Simulation summary

formula; system; method; remark; VBM depth below vacuum [eV]
ZrPI; two-dimensional (2D) nanosheet, in-plane strain: +2%, biaxial; DFT (PBEsol); doubtful; 6.54
SnCdS2; sheet; HSE06@PBE; doubtful; 6.29
WMoS4; sheet, -1% biaxial strain in its plane; DFT (PBE); -; 5.78
KBiCl4; sheet; DFT (PBEsol); -; 7.40
Bi3SbTe6; two-dimensional (2D) nanosheet, in-plane strain: -2.4%, biaxial; DFT (PBE); -; 4.95
CdSeMoO6; sheet, -3% biaxial strain in its plane; rSCAN; -; 8.96
BiSbTa2O4S4; two-dimensional (2D) nanosheet; DFT (PBEsol); doubtful; 6.15
Ge2PBr; sheet, +1.2% uniaxial strain along a shortest lattice vector; DFT-LDA; -; 5.77
ZrTiSe4; two-dimensional (2D) nanosheet, in-plane strain: +1.6%, biaxial; DFT (PBE); -; 5.43
Mg2SnBr6; two-dimensional (2D) nanosheet, in-plane strain: +1.6%, biaxial; DFT (PBE); -; 6.32
germanium selenide; two-dimensional (2D) nanosheet, in-plane strain: -1.5%, biaxial; DFT (PBE); -; 4.33
HfSSe; sheet, +0.8% biaxial strain in its plane; HSE06@PBE; -; 6.38
indium monosulfide; two-dimensional (2D) nanosheet; HSEsol; -; 7.01
tin monoxide; two-dimensional (2D) nanosheet, uniaxial ε = +3% along the shortest lattice translation; HSE06@PBE; -; 6.08
MoTe4Br; two-dimensional (2D) nanosheet, uniaxial strain of -1% in the sheet plane, transverse to the shortest primitive vector; DFT (PBE); -; 5.04
gallium(II) sulfide; two-dimensional (2D) nanosheet; DFT-LDA; -; 6.40
GeSn2S3Se3; two-dimensional (2D) nanosheet; HSEsol; doubtful; 6.85
Al2SeS; sheet, on the lattice of Ga2SeS; HSE06 hybrid DFT; -; 6.58
W2MoTe2SSe3; two-dimensional (2D) nanosheet, in-plane strain: +1.5%, biaxial; HSE06@PBE; doubtful; 5.14
arsenic triiodide; two-dimensional (2D) nanosheet; r2SCAN meta-GGA; -; 6.47
GeBi2Te4; sheet; HSE06@PBE; -; 5.31
InSbSe3; two-dimensional (2D) nanosheet; DFT-LDA; doubtful; 5.89
In3GaSe3S; two-dimensional (2D) nanosheet; r2SCAN meta-GGA; doubtful; 6.29
MoS2; sheet; HSE06@PBE; -; 6.08